Simulation summary

monoclinic Ni₆Zr₂HfSc₃ in C2/m by SCAN+rVV10 (remark: doubtful: it includes the strain energy of another functional's geometry) → energy of mixing from ScZrNi2 and ScHfNi2 in the P4/mmm structure -3.027 meV/atom